Relaxed structures from a DFT study of the reaction SiCl3* → SiCl2* + Cl* (further dissociation; following Si2Cl6 → SiCl3* + SiCl3*; the grafted Si is bonded to one O of the surface; SiCl3 = trichlorosilyl) on bare monoclinic ZrO2(-111)

They can include metastable forms and reference structures, such as a clean host or a free molecule. Learned potentials proposed many of the starting structures, and made any amorphous part.

A slab (Cl6O72Si2Zr36), relaxed in r2SCAN+rVV10 with the first 36 atoms held:
116
Lattice="11.9703 0 0 -4.9808 11.1149 0 0 0 25" pbc="T T F"
O 8.003 3.232 6
O 2.352 6.937 6
O -3.298 10.642 6
O 10.682 0.442 6.446
O 5.031 4.147 6.446
O -0.619 7.852 6.446
O 4.436 0.532 6.537
O -1.214 4.237 6.537
O 5.106 7.942 6.537
O 8.232 0.659 6.927
Zr 9.528 2.347 6.899
O 2.582 4.364 6.927
Zr 3.877 6.052 6.899
O -3.069 8.069 6.927
Zr -1.773 9.757 6.899
O 1.8 2.027 7.142
O 8.12 5.732 7.142
O 2.47 9.437 7.142
Zr 3.832 2.599 7.155
Zr -1.819 6.304 7.155
Zr 4.501 10.009 7.155
Zr 6.307 0.128 7.431
Zr 0.589 0.353 7.428
Zr 0.657 3.833 7.431
Zr 6.909 4.058 7.428
Zr 6.976 7.538 7.431
Zr 1.258 7.763 7.428
O 5.876 2.143 7.948
O 0.226 5.848 7.948
O 6.546 9.553 7.948
O -0.562 2.257 8.149
O 5.758 5.962 8.149
O 0.108 9.667 8.149
O 8.593 3.098 8.498
O 2.943 6.803 8.498
O -2.708 10.508 8.498
O 3.773 2.934 9.148
O -1.872 6.677 9.145
O 4.426 10.352 9.13
O 6.683 0.211 9.513
O 1.051 3.944 9.517
O 7.361 7.598 9.508
O 0.227 0.307 9.741
O 6.561 4 9.731
O 0.918 7.721 9.731
Zr 5.534 2.046 10.05
Zr -0.12 5.798 10.054
Zr 6.203 9.48 10.068
O -1.398 4.187 10.185
O 4.934 7.848 10.236
O 4.241 0.453 10.286
Zr -0.266 2.301 10.283
Zr 6.062 5.983 10.276
Zr 0.359 9.72 10.316
Zr 8.624 3.601 10.496
Zr 2.99 7.274 10.479
Zr -2.746 10.969 10.539
O 9.749 1.737 10.604
O 4.084 5.417 10.588
O -1.583 9.14 10.649
Zr 8.478 0.141 10.744
Zr 2.79 3.825 10.759
Zr -2.869 7.543 10.792
O 2.462 9.281 11.049
O 1.767 1.902 11.064
O 8.119 5.584 11.063
O 7.299 1.978 11.287
O 1.66 5.727 11.327
O -4.068 9.326 11.364
O 5.191 10.354 11.645
O 4.569 2.935 11.683
O -1.076 6.662 11.688
O -0.258 2.862 12.302
O 6.059 6.342 12.344
O 0.476 10.129 12.447
O 8.893 3.636 12.64
O 3.303 7.408 12.714
O -2.422 11.112 12.677
O 8.076 0.002 12.887
O 2.459 3.78 12.851
O -3.257 7.409 12.898
Zr 2.174 9.177 13.135
Zr 1.395 1.866 13.342
Zr 7.844 5.46 13.32
O 0.136 0.169 13.45
Zr 7.644 2.036 13.369
Zr 2.037 5.786 13.403
Zr -3.695 9.474 13.459
Zr 4.512 3.294 13.65
O 6.543 3.809 13.71
Zr -1.132 7.005 13.678
Zr 5.173 10.791 13.673
O 0.945 7.639 13.772
O 5.743 1.405 13.921
Zr -1.206 3.551 13.912
O 0.158 5.241 13.907
Zr -0.764 11.043 13.884
Zr 5.248 7.058 13.97
O -1.639 9.007 13.986
O 6.16 8.964 14.008
O 9.492 1.708 14.279
O 3.263 1.821 14.333
O 3.927 5.326 14.287
O -2.307 5.398 14.358
O 0.282 2.601 14.807
O 6.785 6.288 14.826
O 3.524 9.414 14.83
O -0.581 10.554 15.904
Cl -3.496 9.588 16.313
Si 3.816 9.397 16.402
Cl -0.879 7.53 16.587
Si -1.436 9.531 16.733
Cl 5.266 10.798 16.748
Cl 4.549 7.54 16.869
Cl 2.22 9.784 17.561
Cl -1.339 9.905 18.729

A slab (Cl6O72Si2Zr36), relaxed in r2SCAN+rVV10 with the first 36 atoms held:
116
Lattice="11.9703 0 0 -4.9808 11.1149 0 0 0 25" pbc="T T F"
O 8.003 3.232 6
O 2.352 6.937 6
O -3.298 10.642 6
O 10.682 0.442 6.446
O 5.031 4.147 6.446
O -0.619 7.852 6.446
O 4.436 0.532 6.537
O -1.214 4.237 6.537
O 5.106 7.942 6.537
O 8.232 0.659 6.927
Zr 9.528 2.347 6.899
O 2.582 4.364 6.927
Zr 3.877 6.052 6.899
O -3.069 8.069 6.927
Zr -1.773 9.757 6.899
O 1.8 2.027 7.142
O 8.12 5.732 7.142
O 2.47 9.437 7.142
Zr 3.832 2.599 7.155
Zr -1.819 6.304 7.155
Zr 4.501 10.009 7.155
Zr 6.307 0.128 7.431
Zr 0.589 0.353 7.428
Zr 0.657 3.833 7.431
Zr 6.909 4.058 7.428
Zr 6.976 7.538 7.431
Zr 1.258 7.763 7.428
O 5.876 2.143 7.948
O 0.226 5.848 7.948
O 6.546 9.553 7.948
O -0.562 2.257 8.149
O 5.758 5.962 8.149
O 0.108 9.667 8.149
O 8.593 3.098 8.498
O 2.943 6.803 8.498
O -2.708 10.508 8.498
O 3.765 2.93 9.144
O -1.874 6.671 9.146
O 4.432 10.353 9.123
O 6.677 0.203 9.518
O 1.047 3.939 9.518
O 7.368 7.61 9.514
O 0.232 0.303 9.731
O 6.558 4.006 9.727
O 0.918 7.721 9.739
Zr 5.532 2.055 10.048
Zr -0.122 5.796 10.054
Zr 6.209 9.482 10.072
O -1.395 4.184 10.198
O 4.937 7.854 10.231
O 4.254 0.454 10.287
Zr -0.27 2.303 10.284
Zr 6.063 5.985 10.276
Zr 0.367 9.71 10.335
Zr 8.619 3.607 10.498
Zr 2.994 7.268 10.482
Zr -2.731 10.989 10.521
O 9.741 1.738 10.582
O 4.089 5.413 10.588
O -1.571 9.137 10.598
Zr 8.477 0.155 10.72
Zr 2.787 3.82 10.769
Zr -2.862 7.552 10.808
O 8.123 5.587 11.05
O 2.478 9.27 11.043
O 1.758 1.893 11.057
O 7.291 1.989 11.274
O 1.663 5.718 11.323
O -4.029 9.365 11.328
O 5.201 10.374 11.619
O 4.561 2.935 11.672
O -1.067 6.671 11.687
O -0.278 2.818 12.306
O 6.079 6.365 12.329
O 0.469 10.084 12.464
O 8.88 3.633 12.635
O -2.428 11.073 12.618
O 3.316 7.384 12.724
O 8.057 0.047 12.818
O 2.442 3.754 12.849
O -3.245 7.405 12.893
Zr 2.234 9.174 13.14
Zr 7.848 5.463 13.319
Zr 1.359 1.812 13.362
Zr 7.615 2.04 13.373
Zr 2.034 5.768 13.404
O 0.105 0.136 13.466
Zr -3.705 9.482 13.515
Zr 4.491 3.268 13.648
O 6.519 3.813 13.682
Zr -1.111 6.996 13.685
Zr 5.084 10.734 13.659
O 0.983 7.62 13.797
O 5.716 1.4 13.926
Zr -1.224 3.529 13.916
O 0.155 5.219 13.891
Zr -0.811 11.01 13.903
Zr 5.244 7.039 13.969
O -1.627 8.982 13.992
O 6.102 8.936 14.063
O 9.457 1.712 14.278
O 3.238 1.79 14.327
O 3.918 5.295 14.285
O -2.303 5.392 14.353
O 0.268 2.591 14.815
O 6.785 6.265 14.824
O 3.335 9.652 14.957
O -0.6 10.519 15.912
Cl -3.491 9.428 16.353
Si 3.711 9.483 16.494
Cl -0.798 7.493 16.588
Si -1.427 9.473 16.746
Cl 4.347 7.537 16.766
Cl 5.275 10.748 16.846
Cl 2.223 9.84 17.799
Cl -1.336 9.858 18.739

A slab (Cl6O72Si2Zr36), relaxed in r2SCAN+rVV10 with the first 36 atoms held:
116
Lattice="11.9703 0 0 -4.9808 11.1149 0 0 0 25" pbc="T T F"
O 8.003 3.232 6
O 2.352 6.937 6
O -3.298 10.642 6
O 10.682 0.442 6.446
O 5.032 4.147 6.446
O -0.619 7.852 6.446
O 4.436 0.532 6.537
O -1.214 4.237 6.537
O 5.106 7.942 6.537
O 8.232 0.659 6.926
Zr 9.528 2.347 6.899
O 2.582 4.364 6.926
Zr 3.877 6.052 6.899
O -3.069 8.069 6.926
Zr -1.773 9.757 6.899
O 1.8 2.027 7.142
O 8.12 5.732 7.142
O 2.47 9.437 7.142
Zr 3.832 2.599 7.155
Zr -1.819 6.304 7.155
Zr 4.501 10.009 7.155
Zr 6.307 0.128 7.431
Zr 0.589 0.353 7.428
Zr 0.657 3.833 7.431
Zr 6.909 4.058 7.428
Zr 6.976 7.538 7.431
Zr 1.258 7.762 7.428
O 5.876 2.143 7.948
O 0.226 5.848 7.948
O 6.546 9.553 7.948
O -0.562 2.257 8.149
O 5.758 5.962 8.149
O 0.108 9.667 8.149
O 8.593 3.098 8.498
O 2.943 6.803 8.498
O -2.708 10.508 8.498
O 3.773 2.935 9.141
O -1.871 6.679 9.139
O 4.437 10.368 9.13
O 6.69 0.211 9.516
O 1.047 3.918 9.508
O 7.364 7.621 9.517
O 0.239 0.305 9.733
O 6.566 4.01 9.744
O 0.916 7.719 9.737
Zr -0.113 5.779 10.048
Zr 5.547 2.065 10.051
Zr 6.207 9.485 10.074
O 4.253 0.469 10.245
O -1.403 4.188 10.18
O 4.925 7.868 10.207
Zr -0.273 2.297 10.284
Zr 6.05 6.002 10.306
Zr 0.386 9.711 10.297
Zr 8.618 3.619 10.514
Zr 2.98 7.279 10.488
Zr -2.702 11 10.514
O 9.746 1.74 10.607
O 4.083 5.413 10.574
O -1.554 9.139 10.598
Zr 8.483 0.142 10.756
Zr 2.798 3.824 10.755
Zr -2.857 7.554 10.769
O 1.777 1.878 11.074
O 8.114 5.612 11.07
O 2.459 9.284 11.068
O 7.3 1.98 11.301
O 1.648 5.682 11.295
O -3.993 9.393 11.299
O 5.197 10.345 11.64
O 4.577 2.951 11.672
O -1.074 6.661 11.671
O -0.242 2.876 12.286
O 6.039 6.429 12.337
O 0.438 10.182 12.361
O 8.886 3.652 12.648
O 3.275 7.331 12.63
O -2.376 11.028 12.681
O 2.467 3.759 12.848
O 8.1 0.045 12.87
O -3.18 7.481 12.882
Zr 2.224 9.151 13.209
Zr 1.395 1.851 13.354
Zr 7.67 2.061 13.383
Zr 7.77 5.53 13.357
Zr 2.049 5.757 13.382
O 0.19 0.177 13.462
Zr -3.633 9.464 13.462
Zr -1.107 7.013 13.648
Zr 4.511 3.299 13.652
O 6.542 3.84 13.698
O 0.943 7.598 13.677
O 6.39 8.913 13.747
Zr 5.159 10.753 13.712
O 5.741 1.476 13.9
Zr -1.201 3.572 13.896
O 0.141 5.254 13.911
Zr -0.628 10.988 13.854
Zr 5.17 7.241 13.989
O 9.557 1.709 14.23
O -1.593 9.062 14.2
O 3.289 1.75 14.302
O 3.907 5.346 14.281
O -2.313 5.455 14.335
O 3.931 9.136 14.308
O 0.309 2.64 14.789
O 6.725 6.348 14.801
O 1.145 10.042 14.896
Cl -3.76 9.773 16.156
Si 6.032 10.194 16.381
Si 1.27 10.363 16.446
Cl 7.699 0.621 16.822
Cl 4.418 0.098 16.877
Cl 5.356 8.23 16.902
Cl 1.559 8.731 17.591
Cl 11.062 0.038 18.219

A slab (Cl6O72Si2Zr36), relaxed in r2SCAN+rVV10 with the first 36 atoms held:
116
Lattice="11.9703 0 0 -4.9808 11.1149 0 0 0 25" pbc="T T F"
O 8.003 3.232 6
O 2.352 6.937 6
O -3.298 10.642 6
O 10.682 0.442 6.446
O 5.032 4.147 6.446
O -0.619 7.852 6.446
O 4.436 0.532 6.537
O -1.214 4.237 6.537
O 5.106 7.942 6.537
O 8.232 0.659 6.926
Zr 9.528 2.347 6.899
O 2.582 4.364 6.926
Zr 3.877 6.052 6.899
O -3.069 8.069 6.926
Zr -1.773 9.757 6.899
O 1.8 2.027 7.142
O 8.12 5.732 7.142
O 2.47 9.437 7.142
Zr 3.832 2.599 7.155
Zr -1.819 6.304 7.155
Zr 4.501 10.009 7.155
Zr 6.307 0.128 7.431
Zr 0.589 0.353 7.428
Zr 0.657 3.833 7.431
Zr 6.909 4.058 7.428
Zr 6.976 7.538 7.431
Zr 1.258 7.762 7.428
O 5.876 2.143 7.948
O 0.226 5.848 7.948
O 6.546 9.553 7.948
O -0.562 2.257 8.149
O 5.758 5.962 8.149
O 0.108 9.667 8.149
O 8.593 3.098 8.498
O 2.943 6.803 8.498
O -2.708 10.508 8.498
O 3.779 2.965 9.14
O -1.863 6.7 9.126
O 4.438 10.39 9.124
O 6.697 0.215 9.515
O 1.059 3.917 9.509
O 7.359 7.62 9.508
O 0.248 0.316 9.731
O 6.567 4.018 9.736
O 0.918 7.734 9.74
Zr 5.552 2.08 10.045
Zr -0.091 5.774 10.05
O -1.396 4.18 10.133
Zr 6.197 9.482 10.064
O 4.249 0.469 10.195
O 4.909 7.877 10.178
Zr -0.266 2.3 10.285
Zr 6.04 6.017 10.314
Zr 0.392 9.724 10.302
Zr 8.626 3.636 10.498
Zr 2.962 7.292 10.509
Zr -2.694 11.01 10.498
O 9.762 1.747 10.646
O 4.089 5.429 10.6
Zr -2.862 7.542 10.74
O -1.528 9.138 10.664
Zr 8.481 0.147 10.75
Zr 2.796 3.854 10.768
O 1.813 1.886 11.071
O 8.099 5.616 11.061
O 2.442 9.314 11.109
O 7.315 1.996 11.302
O 1.654 5.698 11.296
O -3.994 9.387 11.267
O -1.151 6.566 11.634
O 5.184 10.323 11.622
O 4.586 2.942 11.661
O -0.166 2.935 12.274
O 6.07 6.537 12.333
O 0.484 10.406 12.374
O 8.989 3.693 12.628
O 3.316 7.364 12.647
O -2.384 11.015 12.663
O 8.138 0.107 12.888
O 2.476 3.797 12.883
O -3.182 7.486 12.865
O 0.202 0.229 13.297
Zr 1.478 1.865 13.316
O 0.836 7.697 13.283
Zr 2.246 9.184 13.269
Zr 7.856 2.116 13.366
Zr 7.765 5.573 13.352
Zr -3.676 9.468 13.405
O 6.569 3.802 13.503
Zr 2.082 5.841 13.482
Zr 4.553 3.419 13.611
Zr -1.11 7 13.585
Zr 5.215 10.804 13.682
O 6.431 8.949 13.808
Zr -1.107 3.618 13.893
O 0.167 5.319 13.933
Zr -0.716 10.811 13.857
Zr 5.131 7.279 14.015
O 4.096 5.291 14.092
O 3.56 1.697 14.159
O 9.672 1.767 14.222
O -1.606 9.032 14.173
O -2.308 5.458 14.327
O 4.021 9.224 14.261
O 6.404 1.551 14.806
O 0.42 2.652 14.76
O 6.698 6.334 14.802
O 1.163 10.114 14.915
Cl 2.543 7.052 15.684
Si 6.396 0.303 15.834
Cl -3.544 10.253 15.996
Si 6.204 10.52 16.34
Cl 4.635 0.414 16.897
Cl 7.976 0.233 17.067
Cl 5.756 8.603 17.081
Cl 11.294 0.605 18.025

A slab (Cl6O72Si2Zr36), relaxed in r2SCAN+rVV10 with the first 36 atoms held:
116
Lattice="11.9703 0 0 -4.9808 11.1149 0 0 0 25" pbc="T T F"
O 8.003 3.232 6
O 2.352 6.937 6
O -3.298 10.642 6
O 10.682 0.442 6.446
O 5.032 4.147 6.446
O -0.619 7.852 6.446
O 4.436 0.532 6.537
O -1.214 4.237 6.537
O 5.106 7.942 6.537
O 8.232 0.659 6.926
Zr 9.528 2.347 6.899
O 2.582 4.364 6.926
Zr 3.877 6.052 6.899
O -3.069 8.069 6.926
Zr -1.773 9.757 6.899
O 1.8 2.027 7.142
O 8.12 5.732 7.142
O 2.47 9.437 7.142
Zr 3.832 2.599 7.155
Zr -1.819 6.304 7.155
Zr 4.501 10.009 7.155
Zr 6.307 0.128 7.431
Zr 0.589 0.353 7.428
Zr 0.657 3.833 7.431
Zr 6.909 4.058 7.428
Zr 6.976 7.538 7.431
Zr 1.258 7.762 7.428
O 5.876 2.143 7.948
O 0.226 5.848 7.948
O 6.546 9.553 7.948
O -0.562 2.257 8.149
O 5.758 5.962 8.149
O 0.108 9.667 8.149
O 8.593 3.098 8.498
O 2.943 6.803 8.498
O -2.708 10.508 8.498
O 3.768 2.951 9.137
O -1.867 6.679 9.134
O 4.434 10.356 9.126
O 6.682 0.208 9.508
O 1.058 3.931 9.519
O 7.361 7.616 9.516
O 0.243 0.303 9.737
O 6.564 4.014 9.736
O 0.91 7.711 9.73
Zr 5.542 2.067 10.038
Zr -0.097 5.78 10.059
Zr 6.198 9.481 10.074
O -1.395 4.18 10.157
O 4.931 7.86 10.227
O 4.247 0.463 10.252
Zr -0.261 2.3 10.282
Zr 6.05 5.999 10.32
Zr 0.375 9.7 10.272
Zr 8.628 3.611 10.496
Zr 2.983 7.281 10.507
Zr -2.707 10.996 10.518
O 9.763 1.734 10.605
O 4.09 5.433 10.598
O -1.567 9.128 10.598
Zr 8.479 0.15 10.734
Zr 2.79 3.849 10.784
Zr -2.864 7.541 10.755
O 1.796 1.875 11.074
O 8.12 5.596 11.058
O 2.433 9.288 11.051
O 7.311 1.99 11.276
O 1.682 5.725 11.33
O -4.018 9.379 11.311
O 4.563 2.964 11.627
O 5.185 10.334 11.633
O -1.136 6.604 11.654
O -0.197 2.919 12.267
O 0.417 10.144 12.343
O 6.091 6.393 12.378
O 8.908 3.649 12.631
O 3.356 7.502 12.75
O -2.413 10.998 12.688
O 8.107 0.033 12.819
O 2.448 3.752 12.882
O -3.222 7.464 12.879
Zr 2.12 9.178 13.172
Zr 1.43 1.853 13.349
Zr 7.826 5.466 13.319
O 0.164 0.185 13.38
Zr 7.691 2.049 13.377
O 0.853 7.637 13.379
Zr -3.704 9.439 13.448
Zr 2.103 5.808 13.498
Zr 4.546 3.219 13.6
Zr -1.123 7.023 13.618
O 5.725 1.398 13.683
O 6.593 3.78 13.725
Zr 5.188 10.838 13.691
O 6.22 8.921 13.835
Zr -0.646 10.954 13.845
Zr -1.143 3.596 13.876
O 0.189 5.29 13.939
O 4.14 5.201 14.026
O 9.664 1.711 14.114
Zr 5.234 7.037 14.111
O -1.644 9.032 14.169
O 3.311 1.687 14.336
O -2.286 5.434 14.315
O 0.332 2.622 14.778
O 6.821 6.26 14.853
O 3.51 9.753 14.863
O 1.01 10.061 14.976
Cl 2.706 6.907 15.731
Si 2.343 10.303 15.857
Cl -3.631 10.082 16.075
Cl 7.533 1.251 16.174
Si 6.146 10.397 16.353
Cl 5.656 8.418 16.958
Cl 2.277 9.596 17.733
Cl 11.114 0.333 18.135

A slab (Cl6O72Si2Zr36), relaxed in r2SCAN+rVV10 with the first 36 atoms held:
116
Lattice="11.9703 0 0 -4.9808 11.1149 0 0 0 25" pbc="T T F"
O 8.003 3.232 6
O 2.352 6.937 6
O -3.298 10.642 6
O 10.682 0.442 6.446
O 5.032 4.147 6.446
O -0.619 7.852 6.446
O 4.436 0.532 6.537
O -1.214 4.237 6.537
O 5.106 7.942 6.537
O 8.232 0.659 6.926
Zr 9.528 2.347 6.899
O 2.582 4.364 6.926
Zr 3.877 6.052 6.899
O -3.069 8.069 6.926
Zr -1.773 9.757 6.899
O 1.8 2.027 7.142
O 8.12 5.732 7.142
O 2.47 9.437 7.142
Zr 3.832 2.599 7.155
Zr -1.819 6.304 7.155
Zr 4.501 10.009 7.155
Zr 6.307 0.128 7.431
Zr 0.589 0.353 7.428
Zr 0.657 3.833 7.431
Zr 6.909 4.058 7.428
Zr 6.976 7.538 7.431
Zr 1.258 7.762 7.428
O 5.876 2.143 7.948
O 0.226 5.848 7.948
O 6.546 9.553 7.948
O -0.562 2.257 8.149
O 5.758 5.962 8.149
O 0.108 9.667 8.149
O 8.593 3.098 8.498
O 2.943 6.803 8.498
O -2.708 10.508 8.498
O 3.781 2.967 9.133
O -1.869 6.681 9.136
O 4.439 10.38 9.127
O 6.687 0.215 9.506
O 1.054 3.932 9.515
O 7.367 7.619 9.515
O 0.24 0.308 9.744
O 6.562 4.011 9.748
O 0.913 7.714 9.725
Zr -0.113 5.782 10.048
Zr 5.558 2.062 10.054
Zr 6.204 9.49 10.068
O 4.24 0.464 10.199
O -1.401 4.186 10.168
O 4.931 7.859 10.187
Zr 0.361 9.711 10.247
Zr -0.268 2.317 10.31
Zr 6.065 5.994 10.311
Zr 8.616 3.605 10.521
Zr 3.001 7.283 10.483
Zr -2.708 11.008 10.52
O 9.766 1.734 10.608
O 4.105 5.422 10.637
O -1.563 9.138 10.6
Zr 8.478 0.172 10.753
Zr 2.799 3.82 10.754
Zr -2.864 7.55 10.766
O 2.436 9.299 11.004
O 1.779 1.887 11.076
O 8.131 5.603 11.067
O 7.314 1.974 11.292
O 1.674 5.714 11.31
O -4.008 9.39 11.305
O 4.504 2.862 11.645
O 5.159 10.299 11.639
O -1.085 6.658 11.654
O -0.208 2.94 12.307
O 6.113 6.487 12.341
O 0.426 10.219 12.327
O 8.946 3.654 12.641
O 3.343 7.471 12.689
O -2.367 11.016 12.683
O 8.092 0.033 12.881
O 2.484 3.775 12.865
O -3.196 7.493 12.882
Zr 2.14 9.208 13.08
O 6.472 3.876 13.299
O 0.189 0.177 13.366
Zr 1.407 1.873 13.361
Zr 7.841 5.466 13.351
Zr 2.065 5.791 13.383
Zr 7.708 2.107 13.472
O 0.93 7.639 13.523
Zr -3.642 9.465 13.451
Zr 4.529 3.291 13.608
Zr -1.087 7.054 13.622
Zr 5.209 10.798 13.68
O 6.298 8.921 13.838
O 5.772 1.506 13.914
Zr -0.599 10.991 13.871
O 9.762 1.614 13.989
Zr -1.203 3.583 13.963
O 0.215 5.291 13.982
Zr 5.261 7.118 14.009
O -1.588 9.079 14.184
O 3.317 1.712 14.312
O 3.947 5.357 14.254
O -2.233 5.514 14.263
O 0.336 2.626 14.807
O 6.76 6.241 14.828
O 3.547 9.294 14.755
O 1.127 10.044 14.92
Cl 8.252 3.343 15.662
Si 2.372 9.627 15.867
Cl -3.64 10.004 16.07
Si 6.142 10.393 16.382
Cl 1.937 7.909 16.881
Cl 5.592 8.427 17.016
Cl 2.868 11.105 17.14
Cl 11.272 0.345 18.144

A slab (Cl6O72Si2Zr36), relaxed in r2SCAN+rVV10 with the first 36 atoms held:
116
Lattice="11.9703 0 0 -4.9808 11.1149 0 0 0 25" pbc="T T F"
O 8.003 3.232 6
O 2.352 6.937 6
O -3.298 10.642 6
O 10.682 0.442 6.446
O 5.032 4.147 6.446
O -0.619 7.852 6.446
O 4.436 0.532 6.537
O -1.214 4.237 6.537
O 5.106 7.942 6.537
O 8.232 0.659 6.926
Zr 9.528 2.347 6.899
O 2.582 4.364 6.926
Zr 3.877 6.052 6.899
O -3.069 8.069 6.926
Zr -1.773 9.757 6.899
O 1.8 2.027 7.142
O 8.12 5.732 7.142
O 2.47 9.437 7.142
Zr 3.832 2.599 7.155
Zr -1.819 6.304 7.155
Zr 4.501 10.009 7.155
Zr 6.307 0.128 7.431
Zr 0.589 0.353 7.428
Zr 0.657 3.833 7.431
Zr 6.909 4.058 7.428
Zr 6.976 7.538 7.431
Zr 1.258 7.762 7.428
O 5.876 2.143 7.948
O 0.226 5.848 7.948
O 6.546 9.553 7.948
O -0.562 2.257 8.149
O 5.758 5.962 8.149
O 0.108 9.667 8.149
O 8.593 3.098 8.498
O 2.943 6.803 8.498
O -2.708 10.508 8.498
O 3.755 2.912 9.135
O -1.868 6.678 9.14
O 4.437 10.372 9.131
O 6.687 0.189 9.509
O 1.034 3.919 9.501
O 7.369 7.628 9.527
O 0.238 0.301 9.72
O 6.57 4.009 9.739
O 0.917 7.708 9.732
Zr -0.122 5.761 10.047
Zr 5.562 2.064 10.062
Zr 6.2 9.496 10.075
O -1.42 4.183 10.201
O 4.931 7.867 10.204
O 4.274 0.464 10.313
Zr -0.287 2.291 10.259
Zr 6.051 6 10.302
Zr 0.403 9.684 10.274
Zr 8.591 3.581 10.542
O 4.075 5.424 10.545
Zr 2.986 7.278 10.485
Zr -2.689 11.009 10.51
O 9.744 1.731 10.605
O -1.555 9.149 10.597
Zr 2.8 3.823 10.744
Zr 8.461 0.145 10.777
Zr -2.853 7.555 10.769
O 1.757 1.875 11.054
O 8.122 5.598 11.071
O 2.469 9.277 11.07
O 7.282 1.956 11.307
O 1.648 5.662 11.305
O -3.963 9.429 11.306
O 4.594 3.056 11.612
O 5.178 10.327 11.64
O -1.061 6.671 11.666
O -0.245 2.896 12.264
O 6.036 6.41 12.334
O 0.423 9.975 12.368
O 3.275 7.314 12.624
O 8.821 3.628 12.703
O 2.647 0.051 12.805
O 8.057 0.01 12.884
O 2.493 3.697 12.863
O -3.187 7.472 12.866
Zr 2.259 9.109 13.242
Zr 1.262 1.872 13.315
Zr 7.784 5.525 13.34
O 0.17 0.169 13.358
Zr 2.05 5.742 13.384
Zr -3.63 9.47 13.459
O 5.443 1.464 13.61
Zr 7.63 1.986 13.563
Zr 4.576 3.38 13.594
Zr -1.087 6.981 13.644
O 6.521 3.824 13.722
Zr 5.161 10.748 13.704
O 0.976 7.563 13.771
O 6.44 8.896 13.755
Zr -0.552 10.801 13.824
Zr -1.266 3.575 13.87
O 0.14 5.219 13.858
Zr 5.191 7.232 13.999
O 9.681 1.659 14.061
O -1.594 8.993 14.186
O 3.924 5.367 14.261
O -2.311 5.458 14.334
O 3.977 9.098 14.315
O 0.207 2.62 14.773
O 6.733 6.311 14.792
O 1.22 10.149 14.908
Cl 3.095 1.965 15.232
O 7.408 1.328 15.498
Si 6.738 0.019 16.103
Cl -3.639 9.986 16.072
Si 6.11 10.26 16.381
Cl 5.687 8.235 16.904
Cl 5.052 0.406 17.211
Cl 2.974 10.121 17.366
Cl 11.201 0.129 18.193
